r2SCAN+rVV10 gives C$_{5}$H$_{5}$NS (space group P2$_{1}$/c) a distance to the next valence band of 0.00 eV.

r²SCAN predicts that CuAl5S8 (space group F-43m) has a distance to the next valence band of 0.00 eV.

r2SCAN+rVV10 gives CH$_{5}$SeSBr$_{3}$ (space group P1) a distance to the next valence band of 0.13 eV.

r²SCAN gives BiMgO$_{3}$ (space group R3) a distance to the next valence band of 1.34 eV.